{"formula": "H₂ adsorbed on F-precovered Ru(0001) with 11.8 F atoms per nm²", "case": "1.02 nm² cell", "xc": "RPBE//rev-vdW-DF2", "remark": "the same calculation in rev-vdW-DF2 missed its lab check on clean surfaces; it may split as it lands; it binds differently on the clean surface", "adsorption energy relative to that on the clean surface (positive = destabilized) [eV]": 0.29}
{"formula": "C_Si–H complex near the Si(001)/Si₃N₄ interface", "case": "3.8 Å into the Si from interface 1", "xc": "TASK", "remark": "one site in one model; a metastable level in HSE06; the same calculation in HSE06 missed its lab check", "trap energy E_T − E_V for the 0/-1 transition, referenced to the Si valence band [eV]": 0.86}
{"formula": "a shorted capacitor of polar (Pca21) Hf0.5Zr0.5O2 (001) between Pt(111) electrodes", "case": "8 cation planes thick, ordered alloy, fcc Pt strained to fit the film, abrupt single-domain model, polarization counted from cubic fluorite", "xc": "r²SCAN+rVV10", "remark": "the same calculation in HSE06 missed its lab check; the electrode is strained by up to 5.7%; an electrode reconstructed", "Φ_p (P pointing toward the interface) [eV]": 1.50}
{"formula": "a-InGaO (In:Ga = 1:1)", "case": "O atom (of those within 4 Å) whose 1s level changes most at an O vacancy (charge +2)", "xc": "r²SCAN with a full core hole", "remark": "such values missed their lab check; a learned potential made the glass; some sites aren't minima in HSE06; some sites include a lasting rearrangement of the glass", "centroid energy E_c of the O K-edge X-ray absorption spectrum (integration window 528–548 eV, 1 eV broadening, measured ZnO peak as energy calibrant, largest value for 38 sites) [eV]": 539.25, "site-to-site variation (1σ) in the O K-edge XAS centroid energy across 38 sites [eV]": 0.28, "O K-edge XAS centroid (528–548 eV, 1 eV broadening, calibrated to the measured ZnO peak), averaged over the 10 sites bonded to 2 In and 1 Ga [eV]": 538.39, "O K-edge XAS centroid (528–548 eV, 1 eV broadening, calibrated to the measured ZnO peak), averaged over the 3 sites bonded to 2 In and 2 Ga [eV]": 538.50, "spectral center of mass of the oxygen K-edge XAS within 528–548 eV, after 1 eV broadening and alignment to the measured ZnO peak, mean over the 3 oxygen sites 3-fold coordinated by indium [eV]": 538.44, "O K-edge XAS centroid (528–548 eV, 1 eV broadening, calibrated to the measured ZnO peak), averaged over the 9 sites bonded to 3 In and 1 Ga [eV]": 538.32}
{"formula": "defect complex V_O + 2 F near the heterointerface of an amorphous HfO₂ film on amorphous SiO₂", "case": "0.8 Å into the amorphous SiO2 from interface 1", "xc": "HSE06", "remark": "one site in one model; not checked against measurements", "total binding energy with respect to 2 isolated F atoms (positive = stable), with the charge state held at 0 [eV]": 8.83, "−ΔE for the capture of 2 free F atoms, E_F at midgap of a-HfO₂ [eV]": 8.83, "E_bind(2 F) referenced to free atoms, positive for binding, at E_F = E_C of a-HfO₂ [eV]": 8.83}
{"formula": "reaction Co(tmeda)Cl2* → Co(tmeda)Cl* + Cl* on Si-terminated CoSi2(111) precovered with 6.1 I per nm²", "case": "1.49 nm² cell, tmeda: tetramethylethylenediamine", "xc": "RPBE//rev-vdW-DF2", "remark": "an adsorbed state may be short-lived; the layer rearranges into a higher form than its reference, and a lower one may exist; the search may have missed a lower arrangement of the layer; no saddle, and the path may rise further; the reactant is unbound in this method, so this means little", "energy barrier of the proposed pathway from the adsorbed reactant [eV]": 2.19}
{"formula": "V_Ge near the HfO₂/Ge(001) interface", "case": "7.5 Å into the Ge from interface 1, the upper (001) face of Ge against HfO2, at a site bonded to 4 Ge", "xc": "HSE06", "remark": "one site in one model; this method missed its lab check", "a_iso (73Ge, atom with the most spin, q = -1) [MHz]": -135.3}
{"formula": "hydrogen-free diamond(100) (2×1) symmetric-dimer surface", "case": "Cl atom (bonded to Mo) of intact adsorbed MoO2Cl2, coverage 0.99 per nm²", "xc": "PBEsol ΔSCF on r²SCAN+rVV10 geometries", "remark": "its lab check passed, but had no case like this; partly dissociated, with a bond stretched by over 18%", "Cl 2p3/2 BE (vs. E_vac of the adsorbate-free surface, one-point calibration to experiment) [eV]": 203.60}
{"formula": "hexagonal La₂O₃", "sg": "P3̄m1", "case": "cobalt atom occupying a lanthanum lattice site, net spin 3 μB at charge -1 and 2 μB at charge -2, in a metastable form at charge -1", "xc": "HSE06", "remark": "it has rearranged away from the named sites", "charge-state transition level (1−/2−) referenced to the VBM [eV]": 3.62, "charge-state transition level (1−/2−) under the CBM [eV]": 1.62}
{"formula": "clean Al(110) surface after addition of 8.9 Cl/nm²", "case": "recoil ejection of AlCl2 from the surface, kick along the outward normal to the group AlCl2 as a whole, which has 2 Al-Cl bonds to the surface and whose Al lies 1.66 Å below the highest atom, 0.90 nm² cell at 0 K", "xc": "r2SCAN", "average Al-Cl bond length to the surface before the kick [Å]": 2.22, "mean Al-Cl bond length within the group before the kick [Å]": 2.10, "net Bader charge on the group before the kick [e]": 0.78, "net atomic charge from Bader analysis of the Al atom about to be kicked [e]": 2.38, "mean Bader charge ⟨q_Cl⟩ of its bonding partners before the recoil [e]": -0.84}
{"formula": "a-InGaO (In:Ga = 3:1)", "case": "O atom (neighbours Ga at 1.95 Å (which has 6 O), In at 2.00 Å (4 O), In at 2.08 Å (5 O)), defect-free, quenched sample 5, 1 eV broadening, energy scale calibrated to ZnO's measured peak", "xc": "r²SCAN with half a core hole", "remark": "such values missed their lab check; a learned potential made the glass", "photon energy of the 5th of 5 absorption maxima at the oxygen K edge [eV]": 544.2}
{"formula": "Au", "sg": "Fm3̄m", "case": "substitutional Ge on the Au site at the 1/2⟨110⟩ 60° dislocation, Burgers vector 1/2⟨110⟩, line along ⟨110⟩, glide plane (111), one defect per 8.7 Å of line", "xc": "RPBE on PBEsol geometries", "remark": "the same calculation in r2SCAN missed its lab check in other metals", "segregation energy to the dislocation, sign chosen so that positive means attraction [eV]": 0.06}